DFT results

r2SCAN on r2SCAN+rVV10 geometries gives an F atom (in F5W; bonded to W, and to Al of the surface; F-W 2.07 Å, F-surface Al 1.87 Å; one of 2 alike) of reacted WF6 (split into F5W (on Al and Ni) and F (on Al)) on bare NiAl (110) substrate (surface coverage 1.08 nm⁻²) (remark: other products may be lower) a Bader atomic charge q(F) in the electronic ground state of -0.81 e, a final-state partial charge on F from Bader analysis, including the charge of the core hole of -0.09 e and a core-hole-induced increase in the adsorbate's Bader electron count (overestimates CT) of 0.59. HSE06-D3(BJ)//r2SCAN+rVV10 predicts that the reaction Co(HCOO)* + Cl* + HCOOH(g) → Co(HCOO)2* + HCl(g) at a top Co atom (originally bonded to 5 Cl) on (101̄4) surface of CoCl₂ (1.49 nm² supercell) (remark: not checked against measurements) has a ligand-uptake reaction energy of 0.44 eV. HSE06 predicts that C on the O site in tetragonal rutile tin(IV) oxide (charge -1, spin 1/2, about C2v symmetry, nucleus: O with 3 Sn at 1.99 to 2.12 Å, 2.72 Å from the atom with the most spin) has a principal component of A(¹⁷O) with the smallest absolute value of 4.55 MHz, a ¹⁷O A-tensor eigenvalue of intermediate magnitude of 8.12 MHz, a ¹⁷O A-tensor eigenvalue of largest magnitude of 9.23 MHz and a core spin-polarisation contribution to A_iso(¹⁷O) of 0.37 MHz. RPBE-D3//r2SCAN+rVV10 predicts that clean Si₀.₅Ge₀.₅(100)-p(2×2) with buckled dimers and adsorbed SiH₂Cl₂ (0.82 intact molecules per nm²) (remark: the same calculation in r2SCAN+rVV10 missed its lab check; one random arrangement of the alloy; at best metastable, as a reacted form is lower in r2SCAN+rVV10) has an energy of adsorption, negative when adsorption is favorable of -0.35 eV.